Simulation summary

Formula & Symmetry & Case & Method & Remark & Result \\
\hline
amorphous Ga-Zn oxide (Ga:Zn = 1:5) & - & O atom (bonded to 4 Zn at 1.93 to 2.08 Å), defect-free, quenched sample 4 & HSE06 on r2SCAN geometries & such values missed their lab check; a learned potential made the glass & quadrupole coupling C_Q of ¹⁷O 4.06 MHz \\
amorphous 1:2:1 indium-gallium-zinc oxide & - & O atom (bonded to 1 In, 1 Ga and 2 Zn at 1.88 to 2.32 Å) (the lower in coupling of 2 such), defect-free, quenched sample 5 & DFT (r2SCAN) & such values missed their lab check; a learned potential made the glass & quadrupole coupling C_Q of ¹⁷O -2.75 MHz; field-gradient asymmetry η 0.75 \\
amorphous Ga-Zn oxide (Ga:Zn = 1:2) & - & O atom (bonded to 1 Ga and 2 Zn; 3.16 Å from the defect) at interstitial H (charge +1; as a hydroxyl; nearest metals Zn at 2.2 Å, Ga at 2.5 Å, Zn at 2.5 Å, Zn at 2.9 Å and Ga at 3.0 Å) & DFT (r2SCAN) & such values missed their lab check; a learned potential made the glass & quadrupole coupling C_Q of ¹⁷O 4.31 MHz; field-gradient asymmetry η 0.67 \\
gas-phase DEA reaction FeI$_2$(CO)$_2$ + e⁻ → FeI(CO)$_2$ + I⁻ & - & - & CCSD(T)//ωB97X-D3(BJ) & not checked against measurements; a ground state's spin is unsure & thermochemical threshold energy at 0 K -0.80 eV \\
rutile GeO2 & P42/mnm & C on O's site & DD-RSH-CAM & an unsure finite-size correction; the host's gap may be too wide & transition level above valence band (+6/+4) 2.61 eV; transition level below conduction band (+6/+4) 2.59 eV \\
a-In-Ga-O (cation ratio In:Ga = 1:2) & - & O atom (bonded to 3 Ga; 2.33 Å from the defect) at an O vacancy holding one H (charge -1; as H on metal; the missing O was bonded to 2 Ga; nearest metals Ga at 1.4 Å, Ga at 1.7 Å, Ga at 2.6 Å, In at 2.9 Å and In at 3.5 Å) & DFT (r2SCAN) & not checked against measurements; a learned potential made the glass; metals trap two of the electrons, and in HSE06 such forms are almost never as stable as charge +1; without the cell's charged background, about 0.2 eV higher per unit of positive charge; with the core hole its sign may differ & initial-state O 1s binding-energy shift (relative to its element's mean in the defect-free film) -0.20 eV; initial-state O 1s binding-energy shift (relative to the same atom without the defect) -0.01 eV \\
surface reaction CH$_3$OH(ads) → CH$_3$O(ads) + H(ads) on Cp-covered Rh(111) (1.9 Cp nm⁻²) & - & 1.57 nm² cell & r2SCAN+rVV10//rev-vdW-DF2 & the same calculation in rev-vdW-DF2 missed its lab check on clean surfaces' barriers; any barrier to entering the layer is left out; the slab's lower magnetic state isn't used & energy of the transition state relative to the gas-phase reactant 0.00 eV \\
dimerized Ge(100)-(2×1) with one SH at the same end of every dimer in the row and one H at the opposite end & - & etch step (*Ge)2(*GeH)Ge(SH) + HBr(g) → (*Ge)2(*GeH)GeBr + H2S(g) (HBr replacing SH), at the Ge that starts bonded to S at 2.27, Ge at 2.45, Ge at 2.46 and Ge at 2.51 Å, whose 2.27 Å bond breaks, 1.28 nm² cell & HSE06-D3(BJ)//r2SCAN+rVV10 with a ωB97M-V cluster correction & not checked against measurements & adsorption energy before reaction (negative if bound) -0.31 eV; reaction energy (from the separated reactants to the separated products) -0.40 eV; reaction energy (from the separated reactants to the adsorbed products, before desorption) -0.63 eV; desorption energy of the gaseous product 0.23 eV \\
gaseous PH2(NCO) & - & name: (isocyanato)phosphine & binary-encounter-Bethe (BEB) theory on Hartree-Fock orbitals with an ωB97M-V threshold & this method missed its lab check & peak total electron-impact ionization cross section 7.91 Å² \\
substitutional Rh at the Mo site 0.6 Å below the Si-terminated Mo$_3$Si(110) surface & - & - & rev-vdW-DF2 & this method missed its lab check on pure metals & substitution energy (Rh taken from solid Rh, Mo returned to solid Mo) -0.28 eV; segregation energy (from the like site 4.1 Å deep, negative if this site is favored) -0.87 eV \\
isolated Mg atom adsorbed at the B-type ledge of Hf(0001) (triangular microfacet geometry) & - & - & DFT (PBEsol) & - & distance to the nearest Hf atom (at the step's foot) 3.03 Å; magnitude of its Hirshfeld spin moment (at the step's foot) 0.00 μB \\
α-quartz SiO2 & P3221 & Ga on Si's site next to Ga on Si's site, charge -1, spin 1/2, about C1 symmetry, nucleus: Si with 4 O at 1.58 to 1.63 Å, 3.62 Å from the atom with the most spin & r2SCAN on HSE06 geometries & - & net spin on the atom (in its Voronoi cell) 0.000 electrons \\
gas-phase abstraction Ru(CH2CHCH2)2(cod) + H → Ru(cyclo[CH2CH2CHCHCH2CHCHCH])(CH2CHCH2)2 + H2 & - & cod: 1,5-cyclooctadiene & r2SCAN-D4//ωB97X-D3(BJ) & the same calculation in ωB97M-V missed its lab check on transition metals' reaction enthalpies & reaction enthalpy at 298 K -43.8 kJ/mol \\
hexagonal La$_2$O$_3$ & P$\bar{3}$m1, No. 164 & point defect Ni$_\text{La}$, charge -1, spin 1, about C3v symmetry, nucleus: La with 7 O at 2.35 to 2.82 Å, 5.38 Å from the atom with the most spin & DD-PBE0 on HSE06 geometries & - & net spin on the atom (in its Voronoi cell) 0.002 electrons \\
β-Si3N4(0001) with 6.0 OH and 6.0 NH per nm² & - & band of the bend of OH bonded to Si (mixed with the antisymmetric Si-N stretch of NH bonded to two Si; Si-O stretch of OH bonded to Si; 9 modes per cell), 1.5 nm² cell & DFT (PBEsol) & such values missed their lab check in r2SCAN+rVV10 & harmonic wavenumber (intensity-weighted mean) 1047 cm-1 \\
h-BN & P63/mmc & C on B's site next to a vacancy of B, at the measured lattice, charge 0, spin 1, about Cs symmetry, nucleus: N with 3 B at 1.44 to 1.46 Å, 2.39 Å from the atom with the most spin & hybrid DFT (HSE06) & not fully relaxed & isotropic ¹⁴N hyperfine coupling a 6.77 MHz; axial ¹⁴N hyperfine coupling b (A∥ = a + 2b) 1.27 MHz; net spin on the atom (in its Voronoi cell) 0.039 electrons; net s spin on the atom (in its PAW sphere) 0.005 electrons; net p spin on the atom (in its PAW sphere) 0.030 electrons \\